Formula & System & Method & Remark & Result \\
\hline
amorphous 5:1:6 indium-gallium-zinc oxide & In atom (bonded to 6 O at 2.07 to 2.35 Å), quenched structure 5, no defects & LAK on r2SCAN geometries & such values missed their lab check, which had only other elements; a learned potential made the glass & C_Q(¹¹⁵In) -208 MHz \\
amorphous indium zinc oxide with an atomic In:Zn ratio of 2:1 & In atom (bonded to 5 O; 3.69 Å from the defect) at an O vacancy (charge 0; the missing O was bonded to 1 In and 2 Zn; nearest metals Zn at 1.7 Å, In at 1.8 Å, Zn at 2.4 Å, In at 3.5 Å and In at 3.5 Å) & r²SCAN & such values missed their lab check, which had only other elements; a learned potential made the glass; includes a lasting rearrangement of the glass & C_Q(¹¹⁵In) 203 MHz; EFG asymmetry parameter η 0.44 \\
amorphous 1:3:6 indium-gallium-zinc oxide & In atom (bonded to 5 O at 2.02 to 2.20 Å), quenched structure 7, no defects & LAK on r2SCAN geometries & such values missed their lab check, which had only other elements; a learned potential made the glass & C_Q(¹¹⁵In) 165 MHz \\
amorphous In-Ga-Zn oxide (In:Ga:Zn = 2:3:1) & In atom (bonded to 5 O and 1 H; to 6 O without the defect; 2.31 Å from the defect) at an O vacancy holding one H (charge +1; as H on metal; the missing O was bonded to 2 In and 2 Ga; nearest metals Ga at 1.9 Å, Ga at 2.4 Å, In at 2.4 Å, In at 2.8 Å and In at 3.4 Å) & HSE06 on r2SCAN geometries & such values missed their lab check, which had only other elements; a learned potential made the glass & C_Q(¹¹⁵In) 162 MHz \\
amorphous 5:1:3 indium-gallium-zinc oxide & In atom (bonded to 6 O at 2.07 to 2.64 Å), quenched structure 6, no defects & LAK on r2SCAN geometries & such values missed their lab check, which had only other elements; a learned potential made the glass & C_Q(¹¹⁵In) 234 MHz \\
amorphous 2:1:2 indium-gallium-zinc oxide & In atom (bonded to 4 O at 2.03 to 2.18 Å), quenched structure 6, no defects & r2SCAN with semicore states & such values missed their lab check, which had only other elements; a learned potential made the glass & C_Q(¹¹⁵In) 252 MHz \\
amorphous indium zinc oxide with an atomic In:Zn ratio of 5:1 & In atom (bonded to 6 O; 3.28 Å from the defect) at interstitial H (charge +1; as a hydroxyl; nearest metals Zn at 2.3 Å, Zn at 2.3 Å, In at 2.5 Å, In at 2.6 Å and In at 2.7 Å) & LAK on r2SCAN geometries & such values missed their lab check, which had only other elements; a learned potential made the glass & C_Q(¹¹⁵In) -147 MHz \\
amorphous In-Ga oxide (In:Ga = 2:1) & In atom (bonded to 5 O at 2.03 to 2.31 Å), defect-free, quenched sample 6 & r2SCAN with semicore states & such values missed their lab check, which had only other elements; a learned potential made the glass & C_Q(¹¹⁵In) -326 MHz \\